Calculated properties

crystal & space group & theory & result \\
\hline
tetragonal Na2LiCuO2 & No. 136 & r²SCAN & electron mass (in the ab plane) 1.7 m_e; electron mass (along c) 2.6 m_e \\
triclinic C19H13N & No. 2 & r2SCAN+rVV10 & electron mass (at 25° from [110]) 2.1 m_e; electron mass (at 13° from c) 3.0 m_e; electron mass (at 25° from a) 7.6 m_e \\